Simulation summary

With RPBE, we obtain for the silicon–lithium complex (Si_Ge–Li_i) in α-germanium (expt. lattice, q = +1, C2v) a Li–Ge separation averaged over 4 neighbours of the defect's lithium atom (64-site supercell, single-k-point sampling) of 2.532 Å and a Si–Ge separation averaged over 4 neighbours of the defect's silicon atom (64-site supercell, single-k-point sampling) of 2.420 Å.